Simulation summary

Task: estimate the PBEsol result for the (0 1 0) surface plane of Ge₂N₂O (Cc) (5.4 Å film).
Answer: theoretical band gap 2.46 eV

Task: estimate the PBE result for the (0 1 0) surface plane of MoW₅ (Cmmm) (6.7 Å film).
Answer: surface energy γ 3.31 J m-2